compound, space group, functional, ΔHf [eV/atom]
AuSb2P, Pmm2, r2SCAN, 0.02
Ca6Zn2O, P2_1/c, r2SCAN, -0.77
NiPtGa4, P4/mmm, r2SCAN, -0.47
TiVInC, P-6m2, r2SCAN, -0.61
LaPdAl4, Cmcm, r2SCAN, -0.64
Rb3Li2GaF9, P-3m1, r2SCAN, -2.85
MgTiNiIr, F-43m, r2SCAN, -0.57
CaAuBi2, P4/nmm, r²SCAN+rVV10, -0.50
Ca2PtSi3, P6/mmm, r2SCAN, -0.85
Nb5Bi, Cmmm, r2SCAN, 0.02
Ni5Rh2Pt5, C2/m, r2SCAN, -0.08
MnAu3, I4/mmm, r2SCAN, -0.22
ordered NiTe0.5Se0.5, Amm2, r2SCAN, -0.15
Ti3CuAl2N, Fd-3m, r2SCAN, -0.92
ScZr2NbC4, P2/m, r2SCAN, -0.85
LiZnCrF6, P-31c, r²SCAN+U, -2.94
Hf2CoNiIr2Al2, P-4m2, r2SCAN, -0.86
V4GeC2P, P-6m2, r2SCAN, -0.66
Ta5Nb4V, P4/mmm, r2SCAN, 0.01
CaY2Pt9, R-3m, r2SCAN, -0.93
Cs4LiMn3Br12, Im-3m, r²SCAN+U+rVV10, -1.60
Pd13Zn2, P-1, r2SCAN, -0.18
C12H8Cl5NO, P-1, r²SCAN+rVV10, -0.16
BaCuGa6, P4/mmm, r2SCAN, -0.35